Task: estimate the r2SCAN meta-GGA result for CuV3O8 (space group No. 2) (at 300 K).
Answer: κL ∥ a (within one 100 nm grain) 5.4 W/(m·K), intragranular κ_lat along the b axis (grain size 100 nm) 4.6 W/(m·K) and κL along c in a single 100 nm grain 3.9 W/(m·K)

Task: estimate the r2SCAN meta-GGA result for CaAgF3 (space group Pnma).
Answer: F_vib(50 K) 36 meV per atom, F_vib(100 K) 32 meV per atom, F_vib(200 K) 13 meV per atom, F_vib(298 K) -17 meV per atom, F_vib(600 K) -148 meV per atom and F_vib(1000 K) -381 meV per atom

Q: What does r²SCAN+rVV10 give for Rb3Sc3ThTe8 (space group No. 166) (at 300 K)?
A: The κ_lat is 1.5 W/(m·K), the κL (isotopically pure) is 1.5 W/(m·K), the lattice thermal conductivity κL for 100 nm grains is 1.2 W/(m·K), the lattice heat diffusivity is 1.3 mm²/s, the ρc_v is 1.11 MJ/(m³ K) and the heat-capacity-weighted phonon–phonon linewidth in per cent of frequency is 2.1.

Q: What does r²SCAN and r²SCAN+rVV10 give for Ba4TeSeS2 (space group No. 10)?
A: The clamped-ion dielectric permittivity ε(∞) is 4.82, the lattice contribution to the permittivity ε_latt is 7.89, the refraction index is 2.19, the n_max − n_min is 0.010, the normal-incidence reflectivity from ε∞ is 0.140 and the high-frequency polarizability α∞ is 38.5 Å³ per formula unit.

Task: estimate the r²SCAN+rVV10 result for Cs2AgCl3 (space group Pnma).
Answer: calculated smallest direct gap 3.55 eV

Q: What does r²SCAN+U give for W(PO4)F (space group C2/c)?
A: The W-projected ⟨ωph⟩ is 176 cm⁻¹, the P-projected ⟨ωph⟩ is 653 cm⁻¹, the O-projected ⟨ωph⟩ is 523 cm⁻¹ and the F-projected ⟨ωph⟩ is 325 cm⁻¹.

Task: estimate the HSE06 hybrid DFT result for Zn2Fe3VO8 (space group No. 12).
Answer: clamped-ion dielectric permittivity ε(∞) 4.82, refraction index 2.20, n_max − n_min 0.051, normal-incidence reflectivity from ε∞ 0.140 and high-frequency polarizability α∞ 20.1 Å³ per formula unit

Q: What does r2SCAN meta-GGA give for hafnon (HfSiO4)?
A: The thermal-expansion term (dE_g/dT)_TE at 300 K is -0.05 meV/K, the lattice expansion contribution to the zero-point renormalization of the band gap is -33 meV and the band gap shift at 300 K due to zero-point and thermal lattice expansion is -40 meV.

Q: What does r2SCAN meta-GGA give for Ca2GeSiN4 (space group No. 82) (remark: signs depend on the cell's orientation)?
A: The EO coefficient r63 is -3.35 pm/V, the EO coefficient r41 is -1.79 pm/V, the EO coefficient r51 is 0.59 pm/V and the EO coefficient r13 is 0.53 pm/V.

Q: What does HSE06 + spin-orbit coupling give for electrons in the conduction band of Mg3WO6 (space group No. 148)?
A: The thermopower at 900 K for a doping level of 1e+18 cm⁻³ is -844 uV/K, the thermopower at 900 K for a doping level of 1e+19 cm⁻³ is -645 uV/K, the thermopower at 900 K for a doping level of 1e+20 cm⁻³ is -447 uV/K and the thermopower at 900 K for a doping level of 1e+21 cm⁻³ is -247 uV/K.

Task: estimate the r²SCAN + spin-orbit coupling result for electrons in the conduction band of Ba(AsF6)2 (space group No. 1).
Answer: thermopower at 900 K for a doping level of 1e+18 cm⁻³ -629 uV/K, thermopower at 900 K for a doping level of 1e+19 cm⁻³ -431 uV/K, thermopower at 900 K for a doping level of 1e+20 cm⁻³ -238 uV/K and thermopower at 900 K for a doping level of 1e+21 cm⁻³ -75 uV/K

Q: What does HSE06 + spin-orbit coupling give for p-type conduction in Cd5TeSe4 (space group No. 156)?
A: The thermopower at 600 K for a doping level of 1e+18 cm⁻³ is 415 uV/K, the thermopower at 600 K for a doping level of 1e+19 cm⁻³ is 226 uV/K and the thermopower at 600 K for a doping level of 1e+20 cm⁻³ is 82 uV/K.